[HSE06] PtV2Te6, neutral Te vacancy (next to 1 Pt and 2 V) in a sheet, 27-atom cell (remark: doubtful): net spin moment of the cell = 9.984 μB